DFT results

We ran DFT-PBEsol on L10 CoPd and found that its wavenumber of the lowest-lying optical phonon at the Brillouin zone centre (negative if imaginary) is 171.3 1/cm. When CuAl2-type Ta$_2$Ni is calculated with rMS-RPBEl, the electronic density of states near the Fermi level (within about 0.2 eV) is 0.953 states/eV per atom.